Simulation summary

Task: estimate the HSE06 ΔSCF on r²SCAN geometries result for an O atom (of a hydroxyl; neighbours Ga at 1.90 Å (which has 4 O), In at 2.30 Å (6 O); H at 0.971 Å; 0.97 Å from the defect) at interstitial H (charge -1; as a hydroxyl; nearest metals Ga at 2.4 Å, In at 2.6 Å, In at 2.6 Å, Zn at 3.0 Å and Ga at 3.2 Å) in a-InGaZnO$_{4}$ obtained at a quenching rate of 270 K ps⁻¹ (remark: a learned potential made the glass; it may ionize in a larger cell; metals trap two of the electrons, and in HSE06 such forms are almost never as stable as charge +1; includes a lasting rearrangement of the glass; without the cell's charged background, about 0.2 eV higher per unit of positive charge).
Answer: oxygen 1s core-level binding energy minus its mean value in the film without defects 1.50 eV